Computed values

Compound; Symmetry; Method; ΔE_f [eV/atom]
RbBeCl3; C2/m; r²SCAN+rVV10; -2.02
TaWC; P4/mmm; DFT-PBE; -0.38
RbLuW2O8; P-3m1; DFT-HSE06; -2.56
Co2Be3Si; C2; DFT-r2SCAN; -0.32
LiVF3; R32; DFT-r2SCAN; -3.06
CaNiSi; P4/nmm; r²SCAN+rVV10; -0.58
NaBaO; P4/nmm; DFT-r2SCAN; -1.77
Cs3ZnCl5; I4/mcm; r²SCAN+rVV10; -2.11
Nb4O5; I-4m2; DFT-r2SCAN; -2.38
Ni6H; R-3; DFT-r2SCAN; 0.06
Zr2CS; P-6m2; DFT-r2SCAN; -1.52
Cs2FeO4; P-3m1; r²SCAN+rVV10; -1.59
Rb2AgRhCl6; Fm-3m; HSEsol; -1.35
Ni2AuSn2Sb2; R-3m; DFT-r2SCAN; -0.13
AgCrO4; C2/c; r²SCAN+U; -1.11
CaCo2Ga3; Cmcm; DFT-r2SCAN; -0.34